Computed values

1. PZT 80/20 (Cm, No. 8), Pb vacancy, 2a site at x = -0.0, y = 0, z = 0.8, growth conditions giving the lowest defect formation energy: r²SCAN with HSE06 band edges formation energy (charge +1, Fermi level at VBM) 3.25 eV, formation energy (charge -2, Fermi level at VBM) 4.04 eV
2. hafnium pyroarsenate (P2_1/c, No. 14), O vacancy, Wyckoff site 4e at 0.46, 0.07, 0.36, growth conditions giving the lowest defect formation energy: r²SCAN with HSE06 band edges (remark: further charges may be stable) formation energy (charge +2, Fermi level at VBM) -3.06 eV, formation energy (charge +1, Fermi level at VBM) -0.67 eV, formation energy (charge 0, Fermi level at VBM) 1.10 eV
3. Zn2CdMg2Te5 (I-4m2, No. 119), Li substitutional on Mg, at the chemical potential limit most favorable to the defect: r²SCAN+rVV10 with HSE06 band edges (remark: further charges may be stable) formation energy (charge 0, Fermi level at VBM) 0.99 eV, formation energy (charge -1, Fermi level at VBM) 1.19 eV
4. YRbO2 (R-3m, No. 166), O vacancy, at the chemical potential limit most favorable to the defect: r²SCAN with HSE06 band edges (remark: further charges may be stable) formation energy (charge +2, Fermi level at VBM) -4.10 eV, formation energy (charge +1, Fermi level at VBM) -1.45 eV, formation energy (charge 0, Fermi level at VBM) 2.78 eV
5. AlZnPSe (R3m, No. 160), Se-on-P antisite defect, at the chemical potential limit most favorable to the defect: r²SCAN with HSE06 band edges formation energy (charge +1, Fermi level at VBM) -1.34 eV, formation energy (charge 0, Fermi level at VBM) 1.51 eV, formation energy (charge -1, Fermi level at VBM) 4.40 eV
6. Bi4Se3S3 (Pmc21), S on Bi's site, site 2b at 0.5 0.21 0.65, in the growth that favours it most: r²SCAN+rVV10 with HSE06 band edges (remark: further charges may be stable) formation energy (charge +1, Fermi level at VBM) 0.30 eV, formation energy (charge 0, Fermi level at VBM) 1.27 eV, formation energy (charge -1, Fermi level at VBM) 2.20 eV
7. SrTaF7 (P21/m), Li on Sr's site, in the growth that favours it most: r²SCAN with HSE06 band edges (remark: further charges may be stable) formation energy (charge +1, Fermi level at VBM) 1.58 eV, formation energy (charge 0, Fermi level at VBM) 1.49 eV, formation energy (charge -1, Fermi level at VBM) 4.17 eV
8. ZnSiAsP (Cc, No. 9), Al substitutional on Si, at the chemical potential limit most favorable to the defect: r²SCAN with HSE06 band edges formation energy (charge 0, Fermi level at VBM) 0.84 eV, formation energy (charge -1, Fermi level at VBM) 0.87 eV
9. strontium peroxide (C2/c, No. 15), O vacancy, reservoirs: phases into which the host would decompose: r²SCAN with HSE06 band edges (remark: further charges may be stable; From another starting structure this defect rearranged the whole cell, so a lower form exists, its energies are upper limits, and its levels may be wrong) formation energy (charge 0, Fermi level at VBM) 0.43 eV
10. GaPSeS3 (P1, No. 1), Se-on-S antisite defect, 1a site at x = 0.15, y = 0.09, z = 0.74, growth conditions giving the lowest defect formation energy: r²SCAN with HSE06 band edges (remark: further charges may be stable) formation energy (charge +1, Fermi level at VBM) -0.11 eV, formation energy (charge 0, Fermi level at VBM) 0.03 eV
11. SnTiBa2O6 (Fm-3m, No. 225), Sn vacancy, at the chemical potential limit most favorable to the defect: r²SCAN with HSE06 band edges formation energy (charge +1, Fermi level at VBM) 3.33 eV, formation energy (charge -1, Fermi level at VBM) 6.23 eV, formation energy (charge -4, Fermi level at VBM) 9.89 eV
12. GaTeF (Pm, No. 6), Co substitutional on Ga, Wyckoff site 1b, x = 0.14, y = 0.5, z = 0.52, growth conditions minimizing the defect formation energy: r²SCAN+rVV10 with HSE06 band edges formation energy (charge +2, Fermi level at VBM) 2.14 eV, formation energy (charge +1, Fermi level at VBM) 1.55 eV, formation energy (charge 0, Fermi level at VBM) 1.85 eV, formation energy (charge -1, Fermi level at VBM) 2.52 eV, formation energy (charge -2, Fermi level at VBM) 5.29 eV